First-principles data

Formula & System & Functional & Remark & Result \\
\hline
clean strained Si(001)-(2×1), ε$_∥$ = +1.5% & reaction Pb (adatom) + Si (top layer) → Pb (top layer) + Si (adatom) (an adatom's exchange into the top layer), 2.44 nm² simulation cell & HSE06-D3(BJ)//r2SCAN+rVV10 & not checked against measurements; a bare dimer is flat rather than buckled in some state; its electronic state is in doubt; on this stretched face a flat dimer may be lower & reaction energy 0.42 eV; reaction energy (to the product, at the best site found) 0.26 eV \\
the reaction SiClCH2CHCH2* → CH2CHCH2* + SiCl* on Co/Si-terminated CoSi2(110) & - & optB88-vdW//rev-vdW-DF2 & not checked against measurements; the surface itself rearranges & reaction energy (each species adsorbed separately) 0.29 eV \\
the reaction Ta(CH3)2(NH2)Cl2* → Ta(CH3)2(NH)Cl2* + H* on N-terminated ε-TaN(10-11) & - & RPBE//rev-vdW-DF2 & this method puts whole depositions too far uphill; a bond is so stretched that an adsorbate may be little more than its pieces & reaction energy (each species adsorbed separately) -1.01 eV \\
Zn(C$_2$H$_5$)(acac)* → Zn(C$_2$H$_5$)* + acac* on Co(0001) & acac: acetylacetonate & rev-vdW-DF2 & this method puts whole depositions too far uphill; a bond is so stretched that an adsorbate may be little more than its pieces & reaction energy (each species adsorbed separately) -0.45 eV \\
the reaction NH3* → NH2* + H* on Al/Ru-terminated RuAl(110) & - & rev-vdW-DF2 & not checked against measurements & reaction energy (each species adsorbed separately) -0.22 eV \\
elementary step Si$_3$H$_8$(ads) + I(ads) → SiH$_3$SiH$_2$SiH$_2$(ads) + HI(ads) on tetragonal MoSi$_2$(112) (Si termination) precovered with 5.6 I nm⁻² & periodic surface cell of 1.24 square nanometres & RPBE//rev-vdW-DF2 & not checked against measurements; the surface itself rearranges; the layer rearranges into a higher form than its reference, and a lower one may exist; the search may have missed a lower arrangement of the layer & reaction energy (each species adsorbed separately) 0.77 eV \\
amorphous Si-O-C network in which 9% of the atoms are C and none are H (model stoichiometry Si$_{42}$C$_{10}$O$_{64}$) & reaction Si-O + CH3OH → Si-OCH3 + H-O of one molecule with one Si-O bond, scission of a representative 1.63 Å bond, with 4 O around the attacked silicon and 2 Si subtending 134° at the leaving oxygen & r2SCAN on r2SCAN+rVV10 geometries & the same calculation in r2SCAN+rVV10 missed its lab check on reaction energies; the glass is a bond-switching model & reaction energy (from the free gas and the empty glass, negative if favourable) 1.18 eV \\
the reaction Ru(dmpd)2* + H* → Ru(dmpd)* + Hdmpd* on Ru(0001) & Hdmpd: 2,4-dimethyl-1,3-pentadiene, dmpd: 2,4-dimethylpentadienyl & rev-vdW-DF2 & this method puts whole depositions too far uphill & reaction energy (each species adsorbed separately) -2.46 eV \\
reaction cyclo[C(CH$_3$)(NCH$_3$)N(CH$_3$)SiH]* → SiHN(C(CH$_3$)(NCH$_3$))(CH$_3$)* on Ni(111) & - & r2SCAN+rVV10//rev-vdW-DF2 & not checked against measurements & reaction energy (each species adsorbed separately) -0.78 eV \\
Cu(111) surface, no adsorbates or surface termination groups & reaction MoF6 → MoF5* + F* (dissociative adsorption), 0.88 nm² simulation cell & rev-vdW-DF2//r2SCAN+rVV10 & not checked against measurements; the path was followed in a higher electronic state & reaction energy (from the separated reactants to the product) 0.25 eV \\
surface step TaCl_ads → Ta_ads + Cl_ads on Al$_3$Ta(110) (Al-terminated) with 2.9 I per nm² preadsorbed & periodic surface cell of 1.4 square nanometres & r2SCAN+rVV10//rev-vdW-DF2 & this method puts whole depositions too far uphill; an adsorbed state may be short-lived & reaction energy (each species adsorbed separately) 0.19 eV \\
Ge(111):H with one H per top Ge & etch step (*Ge)SiI3 + I(g) → *Ge• + SiI4(g) (I• breaking the last Si-Ge back bond, from the Si side), in-plane supercell area: 1.25 nm2 & HSE06-D3(BJ)//r2SCAN+rVV10 & not checked against measurements; its electronic state is in doubt; without the halogen atom's spin-orbit coupling & reaction energy (from the separated reactants to the separated products) 0.32 eV; reaction energy (from the separated reactants to the adsorbed products, before desorption) -0.42 eV \\